Simulation summary

monoclinic Be2 Se3 Te1 Zn2 (space group No. 6)
functional: GW (G₀W₀@PBE)
calculated bandgap: 2.5 eV